First-principles data

Q: What does DFT-PBEsol give for the (001) facet of orthorhombic AlGa$_5$Mg$_6$ (#71) (film 19.2 angstroms in thickness) (remark: doubtful)?
A: The near-Fermi-level density of states (DOS, window half-width ≈ 0.2 eV) is 0.401 states/eV per atom.

Q: What does DFT-r2SCAN give for the (100) facet of tetragonal Pd$_7$ScGe$_2$ (#139) (film 8.0 angstroms in thickness)?
A: The near-Fermi-level density of states (DOS, window half-width ≈ 0.2 eV) is 0.368 states/eV per atom.